First-principles data

MgZrPdAg (space group F-43m) was studied in LDA, where its density of states within about 0.2 eV of the Fermi level equals 0.763 states/eV per atom and its mean Fermi velocity equals 4.042 10⁵ m/s.

Within PBEsol, ordered Mg<sub>0.2</sub>Hg<sub>0.8</sub>S<sub>0.2</sub>Te<sub>0.8</sub> (space group I-4m2, No. 119) (-1.5% biaxial strain in the (001) plane) is found to have an energy relative to the unstrained cell of 1.820 meV/atom and a mean in-plane stress, positive in tension of -0.608 GPa.

Ga<sub>5</sub>IrHf (space group P4/mmm, No. 123) was studied in PBEsol, where its energy of formation equals -0.4 eV per atom.

PdZr<sub>2</sub>Sb<sub>3</sub> (space group P-4m2, No. 115) (+1.5% biaxial strain in the (001) plane) was studied in r2SCAN, where its lattice constant a equals 4.014 Å, its lattice constant c equals 8.537 Å, its density equals 7.897 g/cm³, its mean distance to the nearest neighbour equals 2.945 Å, its shortest distance from Zr to its first shell of neighbours equals 2.998 Å and its longest distance from Zr to its first shell of neighbours equals 3.095 Å.

Within r2SCAN, wurtzite indium monophosphide (space group P6<sub>3</sub>mc, No. 186) (-0.8% uniaxial strain along [11-20]) is found to have a lowest optical phonon at the zone centre (negative if imaginary) of 53.53 cm⁻¹.

AgNaSe (space group Cmme, No. 67) was studied in DD-RSH-CAM, where its calculated smallest direct gap equals 3.971 eV.

Within LDA, GaSc<sub>3</sub>Ca<sub>2</sub>Te<sub>8</sub> (space group Pm, No. 6) (on the lattice of Ca2Al3GaTe8) is found to have a calculated band gap of 0.8 eV.

Bi<sub>2</sub>CdK<sub>2</sub>Rb<sub>2</sub> (space group R-3m, No. 166) was studied in PET-OMat-S (machine-learned potential), where its energy of formation equals -0.4 eV per atom.

NiPt<sub>2</sub>Fe (space group P4/mmm, No. 123) was studied in HSEsol, where its density of states within about 0.2 eV of the Fermi level equals 0.287 states/eV per atom, its spin polarisation near the Fermi level equals -42.04 % and its largest spin moment on one atom equals 3.730 μB.

Within PBEsol, Ag<sub>2</sub>LaZn (space group R-3m, No. 166) is found to have a calculated band gap of 0.0 eV.

Within PBEsol, Zn<sub>2</sub>Au<sub>2</sub>LaB (space group P4/mmm, No. 123) (remark: doubtful) is found to have a resistivity times mean free path, ρλ (along c) of 34.29 10⁻¹⁶ Ω m².

Hf<sub>3</sub>TeSe<sub>5</sub> (space group P31m, No. 157) was studied in rev-vdW-DF2, where its shear modulus (Hill average) equals 22.75 GPa, its Young's modulus (Hill average) equals 55.39 GPa, its elastic constant C11 equals 112.2 GPa, its elastic constant C12 equals 22.79 GPa and its elastic constant C13 equals 9.10 GPa.